2H-AlN, sulfur replacing nitrogen paired with beryllium replacing aluminum (S_N–Be_Al), charge +1, spin 1/2, about Cs symmetry, nucleus: Be with 2 N at 1.63 Å and 1 S at 2.04 Å, part of the defect, 2.5 Å from the atom with the most spin
functional: HSE06
net p spin on the atom (in its PAW sphere): -0.001 electrons

HfZrO4 (space group Pc), F on O's site next to Ti on Hf's site, polar orthorhombic phase, Hf and Zr in alternate (001) planes, charge -1, spin 1, on the O site with 2 Hf and 1 Zr at a mean 2.11 Å, about C1 symmetry, nucleus: O with 2 Zr at 2.11 to 2.18 Å, 1 Ti at 2.16 Å and 1 Hf at 2.17 Å, 2.16 Å from the atom with the most spin
functional: HSE06
net p spin on the atom (in its PAW sphere): 0.001 electrons

ferroelectric orthorhombic HfO2, lanthanum replacing hafnium paired with lanthanum replacing hafnium (La_Hf–La_Hf), charge -1, spin 1/2, about C1 symmetry, nucleus: O with 3 Hf at 2.07 to 2.14 Å, 2.68 Å from the atom with the most spin
functional: HSE06
remark: this charge is never the stable one; the defect's images may have set the spin's place; the electron may be partly the host's own
net p spin on the atom (in its PAW sphere): 0.029 electrons

rutile TiO2 (space group P42/mnm), Zn on Ti's site, charge -1, spin 1/2, about Cs symmetry, nucleus: O with 3 Ti at 1.93 to 2.00 Å, 2.72 Å from the atom with the most spin, mean of 2 alike
functional: HSE06
remark: this charge is never the stable one
net p spin on the atom (in its PAW sphere): 0.027 electrons

alpha-quartz SiO2 (space group P3_221, No. 154), sulfur replacing oxygen paired with arsenic replacing silicon (S_O–As_Si), charge 0, spin 1/2, about C1 symmetry, nucleus: O with 1 Si at 1.63 Å and 1 As at 1.79 Å, 4.02 Å from the atom with the most spin
functional: HSE06
net p spin on the atom (in its PAW sphere): 0.151 electrons

hexagonal GeO2, hydrogen interstitial defect paired with a germanium monovacancy (H_i–V_Ge), charge 0, spin 1/2, about C1 symmetry, nucleus: O with 2 Ge at 1.74 to 1.75 Å, 2.9 Å from the atom with the most spin
functional: HSE06
net p spin on the atom (in its PAW sphere): 0.011 electrons

wurtzite GaN, ruthenium replacing gallium (Ru_Ga), charge -1, spin 2, about Cs symmetry, nucleus: N with 3 Ga at 1.90 Å and 1 Ru at 2.15 Å, 2.15 Å from the atom with the most spin, mean of 2 alike
functional: HSE06
remark: the ground state is unsure
net p spin on the atom (in its PAW sphere): 0.079 electrons

hafnon (HfSiO4), phosphorus replacing silicon paired with boron replacing silicon (P_Si–B_Si), charge -1, spin 1/2, about C1 symmetry, nucleus: O with 1 P at 1.60 Å and 2 Hf at 2.21 to 2.27 Å, 1.6 Å from the atom with the most spin
functional: HSE06
remark: this charge is never the stable one
net p spin on the atom (in its PAW sphere): 0.017 electrons

hexagonal BN, nitrogen on the boron site (N_B), at the measured lattice, charge -1, spin 1/2, about Cs symmetry, nucleus: N with 2 N at 1.42 Å, part of the defect and with the most spin
functional: HSE06
remark: a lower, rearranged state exists
net p spin on the atom (in its PAW sphere): 0.464 electrons

α-Al2O3 (space group R-3c, No. 167), yttrium replacing aluminum paired with germanium replacing aluminum (Y_Al–Ge_Al), charge 0, spin 1/2, about C3 symmetry, nucleus: O with 2 Al at 1.83 to 1.85 Å, 1 Ge at 2.12 Å and 1 Y at 2.27 Å, 2.12 Å from the atom with the most spin, mean of 3 alike
functional: HSE06
remark: this charge is never the stable one
net p spin on the atom (in its PAW sphere): 0.053 electrons

β-Ga2O3 (space group C2/m, No. 12), silver replacing gallium (Ag_Ga), charge +1, spin 1/2, on the Ga site with 6 O at a mean 2.00 Å, about C1 symmetry, nucleus: O with 3 Ga at 1.87 to 2.04 Å and 1 Ag at 2.22 Å, 4.36 Å from the atom with the most spin
functional: HSE06
net p spin on the atom (in its PAW sphere): 0.149 electrons

m-ZrO2, magnesium replacing zirconium paired with carbon replacing oxygen (Mg_Zr–C_O), charge +1, spin 1/2, on the O site with 3 Zr at a mean 2.09 Å, about C1 symmetry, nucleus: O with 1 C at 1.36 Å and 2 Zr at 2.11 to 2.43 Å, 1.36 Å from the atom with the most spin
functional: HSE06
remark: this charge is never the stable one
net p spin on the atom (in its PAW sphere): 0.074 electrons